Within DFT (PBEsol), cubic CuLi in #221 (in the PdLi lattice) (remark: without LO-TO splitting) is found to have a highest zone-center phonon of 374 cm⁻¹.
monoclinic Zr2TiPdSi4 in #6 was studied in DFT (PBEsol) (remark: without LO-TO splitting), where its highest zone-center phonon equals 418 cm⁻¹.
Within vdW-DF2, orthorhombic WPt in #51 (remark: without LO-TO splitting) is found to have a highest zone-center phonon of 157 cm⁻¹.
Within DFT (r2SCAN), rhombohedral B2NAs in #160 (in the B2NP lattice) (remark: without LO-TO splitting) is found to have a highest zone-center phonon of 1165 cm⁻¹.
Within DFT (r2SCAN), cubic WMnNiAl in #216 (+1.5% shear, axes [001] and [110]) (remark: without LO-TO splitting) is found to have a highest zone-center phonon of 343 cm⁻¹.
orthorhombic BaPtGaSn2 in #44 was studied in DFT (PBEsol) (remark: without LO-TO splitting), where its highest zone-center phonon equals 192 cm⁻¹.
Within DFT (r2SCAN), tetragonal K2Ba2AsP in #115 (remark: without LO-TO splitting) is found to have a highest zone-center phonon of 191 cm⁻¹.
orthorhombic ordered GaAs0.25Sb0.75 in #38 was studied in DFT (PBEsol) (remark: without LO-TO splitting), where its highest zone-center phonon equals 231 cm⁻¹.
rhombohedral Be6ZnS2Se5 in #160 was studied in DFT (PBEsol) (remark: without LO-TO splitting), where its highest zone-center phonon equals 621 cm⁻¹.
tetragonal silver zinc tin sulfide in #82 (at 4 GPa) was studied in LC-ωPBE (remark: without LO-TO splitting), where its highest zone-center phonon equals 406 cm⁻¹.
Within DFT (r2SCAN), orthorhombic Pb3CdSn2Te6 in #38 (remark: without LO-TO splitting) is found to have a highest zone-center phonon of 115 cm⁻¹.
Within HSE06+D3(BJ), monoclinic ordered Zr0.5Ti0.5Te2 in #10 (remark: without LO-TO splitting) is found to have a highest zone-center phonon of 285 cm⁻¹.
Mg3Cd3Zn2O8 in P4mm was studied in DFT (PBEsol) (remark: without LO-TO splitting), where its highest zone-center phonon equals 613 cm⁻¹.
Within PET-MAD-S 1.6 (machine-learned potential), monoclinic MgAg2Al2 in #12 ((001) plane strained biaxially by +3.6%) (remark: without LO-TO splitting) is found to have a highest zone-center phonon of 296 cm⁻¹.
VPdNi in P-6m2 was studied in PET-OMat-S (machine-learned potential) (remark: without LO-TO splitting), where its highest zone-center phonon equals 253 cm⁻¹.
Within SevenNet-0 (machine-learned potential), trigonal Ta2V4C3 in #156 (remark: without LO-TO splitting) is found to have a highest zone-center phonon of 577 cm⁻¹.
Within DFT (PBEsol), orthorhombic digallium tritelluride in #44 (remark: without LO-TO splitting) is found to have a highest zone-center phonon of 223 cm⁻¹.
Within DFT (r2SCAN), cubic MnIn12 in #204 (remark: without LO-TO splitting) is found to have a highest zone-center phonon of 118 cm⁻¹.
Within SevenNet-0+D3(BJ) (machine-learned potential), rhombohedral Rb3Al2GaBi3H3 in #146 (+1% [1-100] uniaxial strain) (remark: without LO-TO splitting) is found to have a highest zone-center phonon of 1581 cm⁻¹.
Within DFT (r2SCAN), TlAgTe in P-6m2 (remark: without LO-TO splitting) is found to have a highest zone-center phonon of 143 cm⁻¹.
Within DFT (PBEsol), PtRuNi2Si2 in P4mm (remark: without LO-TO splitting) is found to have a highest zone-center phonon of 438 cm⁻¹.
cubic HfScZn2 in #225 was studied in hybrid DFT (HSE06) (remark: without LO-TO splitting), where its highest zone-center phonon equals 226 cm⁻¹.
Within DFT (LDA), hexagonal KRbS in #194 (remark: without LO-TO splitting) is found to have a highest zone-center phonon of 195 cm⁻¹.
ZrV4W in F-43m was studied in DFT (PBEsol) (remark: without LO-TO splitting), where its highest zone-center phonon equals 353 cm⁻¹.